{"formula": "Sc2PtSn", "sg": "P21/m", "case": "neutral Pt-on-Sn antisite, 32-atom cell", "xc": "hybrid DFT (HSE06)", "density of states within about 0.4 eV of the Fermi level [states/eV per atom]": 0.327}